Simulation summary

[ωB97X-D3(BJ)] gaseous PFBr⁺, singlet, cation of: bromofluorophosphorus: P-F distance = 1.529 Å, P-Br distance = 2.070 Å, Br-P-F angle = 104 degrees
[B3LYP-D4/C-PCM] the first transition state in the aqueous cleavage of the P-F bond of [PH(O)2-F]⁻ by acid hydrolysis with H3O⁺, 3 further explicit waters, etchant at 1 mol/L, associative path; at this point: P-O forms and H transfer: P-F distance (bond to the leaving group) = 1.724 Å, magnitude of the imaginary frequency = 649 cm-1, P-O distance (forming bond) = 1.841 Å, angle between the forming bond and the bond to the leaving group = 169 degrees
[ωB97X-D3(BJ)] gaseous PF2Cl⁺, doublet, cation of: chlorodifluorophosphine: P-F distance (center to ligand) = 1.515 Å, P-Cl distance = 1.920 Å, Cl-P-F angle = 111 degrees, F-P-F angle = 106 degrees